DFT results

Compound, Space group, Method, Remark, Formation enthalpy [eV atom⁻¹]
BaV2O5(SeO3), Pnma, PBE0, -, -2.21
Eu3Sb4S9, Pnma, BLYP, it relaxed far from the starting structure, -0.98
Hg3Se2Br2, C2/m, HSE06, -, -0.50
Mn2ZnAs2, P-3m1, r2SCAN, -, -0.32